Relaxed structures from a DFT study of these cases:
- tetrakis(tert-butoxo)hafnium adsorbed on amorphous Si2N2O with 1.7 NH2, 3.4 OH and 3.4 NH per nm²
- the reaction O-H* + Hf(OtBu)4 → O-Hf(OtBu)3* + tBuOH (Hf(OtBu)4 = tetrakis(tert-butoxo)hafnium) on amorphous Si2N2O with 1.7 NH2, 3.4 OH and 3.4 NH per nm²
- the reaction N-H* + Hf(OtBu)4 → N-Hf(OtBu)3* + tBuOH (Hf(OtBu)4 = tetrakis(tert-butoxo)hafnium) on amorphous Si2N2O with 1.7 NH2, 3.4 OH and 3.4 NH per nm²

They can include metastable forms and reference structures, such as a clean host or a free molecule. Learned potentials proposed many of the starting structures, and made any amorphous part.

A slab (C16H60HfN38O22Si35), relaxed in r2SCAN+rVV10 with the first 43 atoms held:
172
Lattice="10.922 0 0 0.0679 10.7905 0 0 0 35" pbc="T T F"
H 0.708 9.594 6
H 10.115 7.177 6.79
N 0.896 10.101 6.853
H 7.608 5.787 6.981
H 4.85 7.588 7.139
H 3.106 3.447 7.18
H 0.412 4.178 7.15
H 6.426 8.573 7.28
H 3.903 5.499 7.486
H 7.761 3.693 7.649
O 9.733 1.228 7.785
H 4.053 0.94 7.923
N 7.094 8.241 7.956
Si 10.594 10.637 7.956
N 2.712 3.195 8.079
Si 4.576 6.609 8.206
Si 7.427 6.565 8.23
Si 10.137 7.73 8.165
N 9.49 9.339 8.226
N 7.232 0.273 8.261
Si 1.631 9.395 8.302
H 3.095 9.39 8.338
N 7.762 3.068 8.436
Si 1.142 3.917 8.402
H 6.286 0.528 8.525
Si 8.35 1.5 8.583
N 0.922 7.84 8.628
Si 3.59 1.934 8.909
Si 7.85 9.495 8.861
N 6.018 6.035 9.082
N 8.939 6.819 9.06
N 0.775 10.541 9.269
N 3.588 7.161 9.469
O 0.424 2.97 9.571
N 1.164 5.246 9.554
Si 1.85 6.815 9.665
O 4.874 2.335 9.835
O 2.588 1.441 10.069
Si 8.107 3.356 10.133
N 8.503 1.684 10.304
N 9.365 4.446 10.44
Si 9.002 6.091 10.548
Si 0.161 4.258 10.594
Si 1.459 0.436 10.607
N 7.66 9.663 10.618
Si 6.163 5.469 10.73
N 6.686 3.83 10.955
Si 3.832 7.179 11.19
Si 7.77 0.541 11.266
Si 5.568 2.565 11.289
O 10.335 6.611 11.29
N 2.102 7.254 11.348
O 2.446 10.035 11.285
N 7.521 6.319 11.385
O 4.798 5.895 11.501
N 0.415 1.038 11.862
N 6.262 1.107 11.975
Si 1.809 8.774 12.079
N 0.139 9.103 12.084
O 4.377 8.376 12.15
O 4.59 3.362 12.293
N 0.428 4.02 12.312
Si 7.956 9.217 12.332
Si 10.427 7.635 12.558
N 8.801 10.732 12.553
Si 10.472 10.613 12.681
Si 0.813 2.41 12.842
Si 8.007 6.427 13.024
N 8.829 7.924 12.98
N 2.435 2.206 13.286
N 6.622 9.337 13.424
Si 5.9 0.179 13.46
Si 3.649 3.361 13.574
N 8.982 5.145 13.709
Si 10.739 5.057 13.696
N 0.363 6.72 13.703
N 2.305 8.655 13.737
Si 3.977 8.971 13.677
N 4.281 10.686 13.772
O 3.145 4.798 14.113
O 10.835 2.154 14.209
N 6.897 6.457 14.302
O 10.796 10.48 14.302
Si 3.208 1.132 14.433
O 6.566 1.018 14.706
O 6.671 3.74 14.709
Si 6.45 8.099 14.719
Si 1.369 7.643 14.79
N 4.322 2.434 14.892
Si 7.693 4.993 14.907
N 4.779 8.195 14.95
Si 0.308 0.927 15.23
N 0.58 4.536 15.156
Si 5.992 2.399 15.347
H 4.258 7.474 15.439
H 0.291 3.637 15.509
Si 2.214 4.964 15.474
H 10.864 9.146 15.498
N 1.973 0.816 15.58
N 2.313 6.624 15.823
O 0.47 8.438 15.896
O 7.323 8.566 16.024
H 3.455 3.307 16.173
H 7.937 7.918 16.378
N 8.231 4.968 16.501
H 2.243 0.931 16.56
H 9.477 1.037 16.607
O 10.439 1.042 16.637
O 2.856 3.965 16.631
H 9.142 5.327 16.739
H 2.095 6.853 16.79
N 6.36 2.384 17.013
H 7.998 4.15 17.049
H 3.072 9.849 17.031
H 5.834 5.852 17.091
H 4.697 10.558 17.061
H 10.804 6.077 17.435
H 6.303 1.48 17.461
H 4.277 6.608 17.476
H 5.917 3.075 17.618
H 10.272 3.531 17.739
C 3.906 10.123 17.679
C 5.291 6.433 17.838
H 5.791 7.398 17.944
H 4.301 9.201 18.109
O 3.133 1.59 18.26
C 10.628 6.183 18.508
H 9.58 6.44 18.679
C 3.419 0.285 18.798
C 10.178 3.704 18.811
H 1.406 10.508 18.752
O 4.711 4.377 18.908
O 1.443 4.623 18.916
H 0.32 7.017 18.857
Hf 2.992 3.447 19.009
H 7.29 5.013 18.992
H 9.124 3.835 19.064
C 0.095 4.904 19.243
C 5.249 5.676 19.157
H 5.482 0.727 19.3
H 10.537 2.807 19.324
C 2.223 10.556 19.476
C 6.652 5.502 19.726
C 4.568 0.391 19.796
H 3.338 6.495 19.773
H 2.382 9.554 19.884
H 7.095 6.471 19.971
C 4.362 6.424 20.151
H 1.863 0.431 20.291
H 4.74 7.436 20.313
H 4.84 10.212 20.256
H 4.321 1.104 20.577
H 6.624 4.891 20.63
C 10.882 5.107 20.746
O 2.931 3.064 20.901
H 9.855 5.377 21.007
H 0.628 5.901 21.085
H 4.34 5.908 21.112
H 0.223 4.187 21.268
H 5.258 2.308 21.959
H 5.101 4.06 22.108
C 3.224 3.005 22.288
H 3.195 0.833 22.396
C 4.736 3.105 22.488
H 2.806 5.117 22.53
H 1.621 1.604 22.642
C 2.69 1.687 22.846
H 1.459 4.065 22.977
C 2.543 4.171 23.004
H 4.987 3.038 23.548
H 2.839 1.643 23.927
H 2.856 4.206 24.049

A slab (C16H60HfN38O22Si35), relaxed in r2SCAN+rVV10 with the first 43 atoms held:
172
Lattice="10.922 0 0 0.0679 10.7905 0 0 0 35" pbc="T T F"
H 0.708 9.594 6
H 10.115 7.177 6.79
N 0.896 10.101 6.853
H 7.608 5.787 6.981
H 4.85 7.588 7.139
H 3.106 3.447 7.18
H 0.412 4.178 7.15
H 6.426 8.573 7.28
H 3.903 5.499 7.486
H 7.761 3.693 7.649
O 9.733 1.228 7.785
H 4.053 0.94 7.923
N 7.094 8.241 7.956
Si 10.594 10.637 7.956
N 2.712 3.195 8.079
Si 4.576 6.609 8.206
Si 7.427 6.565 8.23
Si 10.137 7.73 8.165
N 9.49 9.339 8.226
N 7.232 0.273 8.261
Si 1.631 9.395 8.302
H 3.095 9.39 8.338
N 7.762 3.068 8.436
Si 1.142 3.917 8.402
H 6.286 0.528 8.525
Si 8.35 1.5 8.583
N 0.922 7.84 8.628
Si 3.59 1.934 8.909
Si 7.85 9.495 8.861
N 6.018 6.035 9.082
N 8.939 6.819 9.06
N 0.775 10.541 9.269
N 3.588 7.161 9.469
O 0.424 2.97 9.571
N 1.164 5.246 9.554
Si 1.85 6.815 9.665
O 4.874 2.335 9.835
O 2.588 1.441 10.069
Si 8.107 3.356 10.133
N 8.503 1.684 10.304
N 9.365 4.446 10.44
Si 9.002 6.091 10.548
Si 0.161 4.258 10.594
Si 1.459 0.439 10.608
N 7.65 9.658 10.614
Si 6.162 5.466 10.728
N 6.687 3.829 10.954
Si 3.835 7.176 11.188
Si 7.764 0.537 11.254
Si 5.567 2.566 11.29
O 10.337 6.605 11.292
N 2.104 7.255 11.348
O 2.451 10.036 11.275
N 7.52 6.314 11.386
O 4.795 5.889 11.497
N 0.428 1.04 11.882
N 6.265 1.108 11.967
O 4.392 8.371 12.143
Si 1.809 8.779 12.07
N 0.138 9.107 12.069
O 4.594 3.364 12.296
N 0.422 4.017 12.32
Si 7.954 9.215 12.329
N 8.797 10.731 12.536
Si 10.424 7.642 12.55
Si 10.464 10.611 12.675
Si 0.83 2.413 12.864
Si 7.996 6.423 13.028
N 8.826 7.92 12.971
N 2.448 2.226 13.322
N 6.635 9.341 13.436
Si 5.927 0.188 13.461
Si 3.675 3.371 13.598
Si 10.74 5.075 13.694
N 8.983 5.156 13.729
N 0.362 6.743 13.703
N 2.315 8.671 13.722
Si 3.992 8.974 13.663
N 4.312 10.684 13.756
O 3.159 4.814 14.104
O 10.901 2.141 14.262
N 6.885 6.462 14.304
O 10.726 10.459 14.302
Si 3.245 1.127 14.409
O 6.602 1.036 14.693
Si 6.451 8.105 14.73
Si 1.379 7.665 14.778
N 4.361 2.425 14.881
O 6.73 3.774 14.867
Si 7.732 5.051 14.97
N 4.777 8.211 14.958
Si 0.333 0.866 15.223
N 0.574 4.572 15.152
Si 6.017 2.393 15.38
H 4.255 7.465 15.413
N 2.015 0.666 15.505
H 0.311 3.665 15.508
Si 2.219 4.991 15.457
H 10.806 9.1 15.521
N 2.339 6.656 15.79
O 0.513 8.474 15.907
O 7.326 8.527 16.048
H 2.286 10.729 16.182
H 3.361 3.365 16.406
H 7.864 7.819 16.418
N 8.391 5.226 16.526
H 9.394 5.354 16.582
H 9.563 0.885 16.682
O 10.524 0.945 16.663
O 2.758 4.076 16.689
H 2.181 6.888 16.765
N 6.32 2.311 17.049
H 4.306 0.072 17.133
H 4.769 5.545 17.247
H 8.059 4.652 17.288
H 6.001 1.482 17.538
H 6.033 3.125 17.59
H 6.356 6.192 17.735
H 3.539 9.432 17.757
C 5.297 6.147 17.991
H 4.901 7.165 17.953
C 4.288 10.194 17.993
H 5.251 9.695 18.124
H 2.6 1.64 18.209
H 8.797 2.812 18.365
H 8.141 0.43 18.716
H 1.697 0.247 18.823
H 10.453 2.555 18.929
C 2.518 0.936 19.039
H 3.062 4.957 19.029
H 9.796 0.05 19.227
C 3.833 0.188 19.244
C 9.438 2.794 19.251
O 5.576 4.192 19.342
C 5.108 5.542 19.377
O 4.855 1.141 19.496
C 8.817 0.385 19.575
H 9.434 3.784 19.713
C 3.631 5.532 19.762
H 3.235 6.55 19.801
H 2.267 1.5 19.942
H 6.993 6.262 20.147
C 8.911 1.756 20.238
H 3.058 9.275 20.299
H 8.49 10.441 20.28
Hf 5.747 2.578 20.425
C 5.934 6.305 20.408
C 3.814 10.049 20.45
H 5.63 7.352 20.451
O 7.607 2.145 20.644
H 4.779 9.567 20.618
H 3.504 5.077 20.748
H 10.808 1.389 21.218
H 3.551 10.618 21.344
H 5.8 5.866 21.401
C 9.793 1.696 21.481
H 9.838 2.678 21.957
O 4.908 2.867 22.116
H 9.384 0.982 22.197
H 2.39 3.452 22.6
H 2.613 1.7 22.716
C 2.807 2.652 23.214
C 4.308 2.855 23.397
H 4.177 5.009 23.468
H 4.733 0.759 23.691
C 4.596 4.196 24.063
H 5.673 4.348 24.149
C 4.918 1.708 24.197
H 2.292 2.648 24.177
H 5.997 1.847 24.288
H 4.157 4.236 25.062
H 4.487 1.657 25.198

A slab (C16H60HfN38O22Si35), relaxed in r2SCAN+rVV10 with the first 43 atoms held:
172
Lattice="10.922 0 0 0.0679 10.7905 0 0 0 35" pbc="T T F"
H 0.708 9.594 6
H 10.115 7.177 6.79
N 0.896 10.101 6.853
H 7.608 5.787 6.981
H 4.85 7.588 7.139
H 3.106 3.447 7.18
H 0.412 4.178 7.15
H 6.426 8.573 7.28
H 3.903 5.499 7.486
H 7.761 3.693 7.649
O 9.733 1.228 7.785
H 4.053 0.94 7.923
N 7.094 8.241 7.956
Si 10.594 10.637 7.956
N 2.712 3.195 8.079
Si 4.576 6.609 8.206
Si 7.427 6.565 8.23
Si 10.137 7.73 8.165
N 9.49 9.339 8.226
N 7.232 0.273 8.261
Si 1.631 9.395 8.302
H 3.095 9.39 8.338
N 7.762 3.068 8.436
Si 1.142 3.917 8.402
H 6.286 0.528 8.525
Si 8.35 1.5 8.583
N 0.922 7.84 8.628
Si 3.59 1.934 8.909
Si 7.85 9.495 8.861
N 6.018 6.035 9.082
N 8.939 6.819 9.06
N 0.775 10.541 9.269
N 3.588 7.161 9.469
O 0.424 2.97 9.571
N 1.164 5.246 9.554
Si 1.85 6.815 9.665
O 4.874 2.335 9.835
O 2.588 1.441 10.069
Si 8.107 3.356 10.133
N 8.503 1.684 10.304
N 9.365 4.446 10.44
Si 9.002 6.091 10.548
Si 0.161 4.258 10.594
Si 1.453 0.445 10.61
N 7.659 9.662 10.617
Si 6.161 5.468 10.729
N 6.687 3.829 10.955
Si 3.833 7.184 11.186
Si 7.769 0.54 11.264
Si 5.569 2.563 11.288
O 10.336 6.615 11.287
N 2.1 7.263 11.346
O 2.442 10.041 11.275
N 7.524 6.311 11.383
O 4.799 5.903 11.502
N 0.422 1.041 11.892
N 6.269 1.111 11.98
O 4.381 8.395 12.126
Si 1.804 8.785 12.072
N 0.133 9.114 12.101
O 4.586 3.365 12.279
N 0.425 4.019 12.318
Si 7.959 9.212 12.329
Si 10.424 7.638 12.556
N 8.797 10.73 12.55
Si 10.463 10.62 12.703
Si 0.825 2.418 12.869
Si 8.008 6.409 13.021
N 8.825 7.913 12.977
N 2.446 2.218 13.312
N 6.633 9.335 13.427
Si 5.924 0.182 13.47
Si 3.669 3.371 13.578
N 8.993 5.149 13.738
Si 10.752 5.068 13.703
N 0.371 6.734 13.696
N 2.306 8.685 13.722
Si 3.982 8.98 13.654
N 4.308 10.687 13.773
O 3.169 4.824 14.071
O 10.879 2.16 14.263
N 6.871 6.429 14.27
O 10.725 10.498 14.345
Si 3.243 1.138 14.429
O 6.599 1.012 14.72
Si 6.439 8.072 14.686
O 6.737 3.733 14.818
Si 1.375 7.668 14.774
N 4.36 2.437 14.869
Si 7.709 5.029 14.949
N 4.772 8.166 14.906
N 0.618 4.567 15.145
Si 0.352 0.914 15.244
Si 6.005 2.383 15.373
Si 2.258 5.01 15.442
H 4.234 7.435 15.365
H 10.828 9.131 15.476
N 2.016 0.766 15.556
H 0.319 3.709 15.579
N 2.355 6.674 15.777
O 0.476 8.462 15.885
O 7.335 8.485 15.991
H 3.36 3.36 16.377
H 2.21 0.391 16.487
H 7.698 7.741 16.485
N 8.246 5.187 16.552
O 10.57 1.004 16.726
O 2.863 4.142 16.676
H 9.191 5.524 16.691
H 9.656 0.71 16.841
H 2.225 6.906 16.756
H 3.154 9.254 16.764
N 6.278 2.307 17.051
H 8.058 4.418 17.183
H 4.346 10.471 17.257
H 6.371 1.406 17.494
H 9.389 8.589 17.63
C 3.78 9.595 17.589
H 7.374 10.274 17.604
H 5.825 2.964 17.669
H 0.592 5.064 17.789
H 4.5 8.804 17.805
O 1.911 0.134 18.437
H 1.496 8.363 18.411
H 10.009 5.339 18.69
C 9.154 8.455 18.686
C 7.287 10.148 18.685
C 0.17 5.235 18.779
H 8.426 7.646 18.795
C 2.925 9.919 18.804
H 6.538 9.375 18.863
O 9.486 -0.001 18.998
H 2.553 3.952 19.035
O 0.123 2.862 19.065
H 6.876 0.283 19.153
Hf 0.27 0.925 19.215
H 0.566 6.172 19.177
H 10.072 8.155 19.195
C 2.156 8.668 19.227
C 8.629 9.756 19.288
H 2.833 7.844 19.469
H 4.272 0.547 19.595
C 0.508 4.072 19.704
C 3.793 10.455 19.935
C 2.01 4.029 19.978
H 1.542 8.874 20.108
H 4.515 9.708 20.271
H 2.338 4.931 20.501
H 2.251 3.165 20.601
H 9.572 4.189 20.798
C 8.486 9.611 20.798
H 3.165 10.744 20.776
C 10.645 4.212 21.005
H 7.779 8.815 21.045
O 0.614 0.667 21.087
H 9.451 9.368 21.245
H 8.126 10.545 21.234
H 10.884 5.153 21.506
H 10.884 3.388 21.676
H 0.452 9.178 22.405
H 2.171 9.598 22.35
C 0.768 0.516 22.491
H 2.808 1.255 22.45
H 1.598 2.495 22.807
C 1.21 9.857 22.797
H 9.592 0.165 22.895
H 10.053 1.872 22.911
C 1.873 1.453 22.976
C 10.374 0.865 23.183
H 1.282 9.703 23.875
H 2.045 1.315 24.045
H 10.493 0.822 24.267

A slab (C16H60HfN38O22Si35), relaxed in r2SCAN+rVV10 with the first 43 atoms held:
172
Lattice="10.922 0 0 0.0679 10.7905 0 0 0 35" pbc="T T F"
H 0.708 9.594 6
H 10.115 7.177 6.79
N 0.896 10.101 6.853
H 7.608 5.787 6.981
H 4.85 7.588 7.139
H 3.106 3.447 7.18
H 0.412 4.178 7.15
H 6.426 8.573 7.28
H 3.903 5.499 7.486
H 7.761 3.693 7.649
O 9.733 1.228 7.785
H 4.053 0.94 7.923
N 7.094 8.241 7.956
Si 10.594 10.637 7.956
N 2.712 3.195 8.079
Si 4.576 6.609 8.206
Si 7.427 6.565 8.23
Si 10.137 7.73 8.165
N 9.49 9.339 8.226
N 7.232 0.273 8.261
Si 1.631 9.395 8.302
H 3.095 9.39 8.338
N 7.762 3.068 8.436
Si 1.142 3.917 8.402
H 6.286 0.528 8.525
Si 8.35 1.5 8.583
N 0.922 7.84 8.628
Si 3.59 1.934 8.909
Si 7.85 9.495 8.861
N 6.018 6.035 9.082
N 8.939 6.819 9.06
N 0.775 10.541 9.269
N 3.588 7.161 9.469
O 0.424 2.97 9.571
N 1.164 5.246 9.554
Si 1.85 6.815 9.665
O 4.874 2.335 9.835
O 2.588 1.441 10.069
Si 8.107 3.356 10.133
N 8.503 1.684 10.304
N 9.365 4.446 10.44
Si 9.002 6.091 10.548
Si 0.161 4.258 10.594
Si 1.456 0.442 10.61
N 7.652 9.663 10.61
Si 6.164 5.469 10.73
N 6.687 3.83 10.953
Si 3.832 7.174 11.185
Si 7.767 0.541 11.26
Si 5.566 2.569 11.289
O 10.337 6.608 11.29
N 2.101 7.255 11.346
O 2.449 10.036 11.271
N 7.523 6.314 11.39
O 4.797 5.892 11.499
N 0.432 1.041 11.891
N 6.268 1.116 11.979
O 4.385 8.378 12.129
Si 1.805 8.781 12.065
N 0.135 9.11 12.071
O 4.586 3.364 12.288
N 0.421 4.015 12.323
Si 7.96 9.211 12.313
N 8.798 10.729 12.538
Si 10.425 7.643 12.55
Si 10.466 10.614 12.686
Si 0.83 2.415 12.879
Si 8.011 6.419 13.032
N 8.827 7.922 12.971
N 2.451 2.229 13.336
N 6.628 9.333 13.402
Si 5.918 0.175 13.452
Si 3.684 3.37 13.6
Si 3.982 8.969 13.649
Si 10.744 5.076 13.704
N 8.986 5.156 13.742
N 0.363 6.745 13.703
N 2.307 8.674 13.718
N 4.307 10.675 13.754
O 3.196 4.821 14.11
O 10.906 2.135 14.28
N 6.883 6.456 14.297
O 10.722 10.463 14.312
Si 3.248 1.124 14.418
O 6.587 0.967 14.734
O 6.762 3.702 14.722
Si 6.447 8.096 14.688
Si 1.371 7.672 14.778
N 4.378 2.414 14.877
Si 7.687 5.026 14.949
N 4.773 8.175 14.922
N 0.616 4.564 15.137
Si 0.332 0.86 15.248
Si 6.04 2.38 15.347
H 4.249 7.415 15.351
N 2.024 0.671 15.52
H 0.339 3.662 15.49
Si 2.248 5.007 15.456
H 10.799 9.11 15.514
N 2.341 6.673 15.79
O 0.501 8.481 15.904
O 7.366 8.523 15.978
H 7.614 9.453 16.004
H 2.302 10.762 16.225
H 3.383 3.384 16.406
O 10.446 0.872 16.637
N 8.09 5.096 16.587
O 2.822 4.123 16.7
H 4.203 9.841 16.701
H 2.167 6.908 16.762
H 8.743 5.8 16.898
N 6.395 2.401 17.015
H 8.234 4.22 17.067
H 10.889 1.119 17.478
H 6.158 3.233 17.536
H 5.67 10.302 17.529
H 4.17 0.57 17.646
H 6.23 1.578 17.571
C 4.58 10.323 17.604
H 0.546 3.602 17.692
H 4.082 7.657 17.834
H 9.859 7.677 17.804
H 9.054 10.095 17.839
H 9.825 3.043 18.081
C 10.727 3.507 18.485
H 8.339 7.116 18.539
H 7.513 9.521 18.502
C 9.34 7.497 18.749
H 5.589 7.986 18.688
C 4.502 8.096 18.74
H 10.479 4.51 18.838
C 4.114 9.567 18.839
C 8.516 9.864 18.759
O 2.693 9.659 18.894
O 0.629 1.345 19.094
H 2.397 3.306 19.295
H 9.894 6.749 19.32
H 8.439 10.783 19.348
C 9.252 8.788 19.55
C 0.367 2.663 19.617
H 4.131 7.545 19.606
O 10.572 9.243 19.807
Hf 1.179 10.387 19.863
C 1.684 3.243 20.119
H 5.791 10.137 20.094
C 4.701 10.193 20.101
H 4.342 0.455 20.176
H 9.345 2.102 20.375
H 1.535 4.248 20.52
C 10.272 2.542 20.748
H 7.545 8.188 20.741
H 2.097 2.613 20.911
C 8.567 8.544 20.891
H 4.332 9.674 20.987
H 10.043 3.523 21.169
H 10.666 1.91 21.547
H 9.114 7.794 21.464
H 8.531 9.469 21.472
O 1.658 10.674 21.694
H 2.231 8.44 22.962
H 10.754 9.273 22.987
C 1.603 10.502 23.103
H 10.354 0.205 23.218
H 3.56 9.589 23.201
H 3.013 1.252 23.416
H 1.341 1.834 23.464
C 2.532 9.353 23.48
C 0.166 10.177 23.499
C 2.001 1.012 23.747
H 2.502 9.166 24.555
H 0.084 10.02 24.576
H 2 0.928 24.836

A slab (C16H60HfN38O22Si35), relaxed in r2SCAN+rVV10 with the first 43 atoms held:
172
Lattice="10.922 0 0 0.0679 10.7905 0 0 0 35" pbc="T T F"
H 0.708 9.594 6
H 10.115 7.177 6.79
N 0.896 10.101 6.853
H 7.608 5.787 6.981
H 4.85 7.588 7.139
H 3.106 3.447 7.18
H 0.412 4.178 7.15
H 6.426 8.573 7.28
H 3.903 5.499 7.486
H 7.761 3.693 7.649
O 9.733 1.228 7.785
H 4.053 0.94 7.923
N 7.094 8.241 7.956
Si 10.594 10.637 7.956
N 2.712 3.195 8.079
Si 4.576 6.609 8.206
Si 7.427 6.565 8.23
Si 10.137 7.73 8.165
N 9.49 9.339 8.226
N 7.232 0.273 8.261
Si 1.631 9.395 8.302
H 3.095 9.39 8.338
N 7.762 3.068 8.436
Si 1.142 3.917 8.402
H 6.286 0.528 8.525
Si 8.35 1.5 8.583
N 0.922 7.84 8.628
Si 3.59 1.934 8.909
Si 7.85 9.495 8.861
N 6.018 6.035 9.082
N 8.939 6.819 9.06
N 0.775 10.541 9.269
N 3.588 7.161 9.469
O 0.424 2.97 9.571
N 1.164 5.246 9.554
Si 1.85 6.815 9.665
O 4.874 2.335 9.835
O 2.588 1.441 10.069
Si 8.107 3.356 10.133
N 8.503 1.684 10.304
N 9.365 4.446 10.44
Si 9.002 6.091 10.548
Si 0.161 4.258 10.594
Si 1.456 0.441 10.61
N 7.652 9.662 10.611
Si 6.164 5.467 10.729
N 6.688 3.83 10.952
Si 3.834 7.171 11.186
Si 7.768 0.541 11.26
Si 5.568 2.57 11.288
O 10.337 6.613 11.286
N 2.102 7.255 11.346
O 2.45 10.034 11.27
N 7.523 6.313 11.39
O 4.796 5.887 11.497
N 0.431 1.037 11.895
N 6.272 1.119 11.98
O 4.399 8.365 12.136
Si 1.808 8.779 12.066
N 0.139 9.11 12.089
O 4.587 3.368 12.282
N 0.413 4.015 12.323
Si 7.96 9.212 12.317
N 8.798 10.728 12.538
Si 10.426 7.639 12.552
Si 10.465 10.614 12.695
Si 0.827 2.417 12.875
Si 8.006 6.42 13.033
N 8.828 7.92 12.973
N 2.449 2.235 13.322
N 6.631 9.337 13.411
Si 5.921 0.181 13.453
Si 3.682 3.373 13.592
Si 3.993 8.971 13.65
Si 10.735 5.07 13.71
N 0.365 6.734 13.698
N 2.321 8.663 13.713
N 4.309 10.678 13.734
N 8.978 5.159 13.752
O 3.185 4.821 14.101
O 10.909 2.144 14.278
N 6.873 6.466 14.295
O 10.702 10.475 14.329
Si 3.246 1.122 14.391
O 6.582 0.973 14.739
O 6.776 3.705 14.735
Si 6.448 8.106 14.7
Si 1.385 7.655 14.764
N 4.374 2.413 14.861
Si 7.676 5.045 14.962
N 4.776 8.213 14.954
N 0.608 4.559 15.142
Si 0.327 0.881 15.253
Si 6.032 2.388 15.348
H 4.255 7.446 15.377
H 10.84 9.131 15.41
N 2.023 0.621 15.477
H 0.312 3.682 15.54
Si 2.242 4.993 15.453
N 2.344 6.66 15.783
O 0.514 8.506 15.858
O 7.378 8.49 15.996
H 2.282 10.578 16.024
H 7.51 9.432 16.141
H 3.39 3.377 16.416
O 10.451 1.079 16.63
N 8.05 5.181 16.607
O 2.812 4.108 16.694
H 2.183 6.892 16.758
H 8.56 6.005 16.897
N 6.36 2.42 17.014
H 8.388 4.358 17.087
H 8.41 0.024 17.481
H 10.572 0.605 17.474
H 6.242 3.295 17.505
H 6.108 1.641 17.598
H 9.895 8.623 17.636
H 3.508 0.664 17.731
H 3.736 8.338 17.678
H 2.189 9.21 17.729
H 5.051 10.467 17.671
H 0.385 3.922 17.884
C 4.246 0.134 18.338
C 2.994 8.791 18.339
H 7.256 10.039 18.521
C 8.177 10.625 18.513
H 10.371 5.159 18.743
H 8.672 7.902 18.695
C 9.567 8.53 18.67
H 9.84 3.458 18.762
C 10.711 4.12 18.773
H 7.914 0.805 18.975
H 4.739 0.867 18.982
H 2.558 8.012 18.97
H 2.46 4.552 19.123
H 10.361 8.034 19.236
C 3.637 9.868 19.204
O 10.467 10.691 19.207
C 9.27 9.893 19.282
H 5.422 8.716 19.619
O 1.037 2.501 19.992
C 0.626 3.859 20.02
C 1.872 4.737 20.023
O 2.627 10.508 19.959
H 1.592 5.793 20.05
C 4.639 9.243 20.169
Hf 0.907 0.622 20.345
C 8.857 9.739 20.741
H 4.135 8.528 20.822
H 7.933 9.161 20.81
H 5.102 10.015 20.787
H 2.485 4.519 20.9
H 8.689 10.716 21.202
H 9.843 3.435 21.283
C 10.723 4.083 21.285
H 9.632 9.222 21.311
H 10.387 5.12 21.353
O 0.483 0.351 22.19
H 0.398 3.852 22.17
H 1.783 9.091 23.296
H 2.799 0.558 23.444
H 10.956 8.924 23.531
C 0.68 0.172 23.582
H 1.816 2.001 23.75
C 0.923 9.471 23.85
H 9.48 0.181 23.969
C 1.933 0.942 23.988
H 10.245 1.775 24.073
C 10.372 0.715 24.3
H 1.082 9.282 24.913
H 2.125 0.844 25.058
H 10.468 0.598 25.381
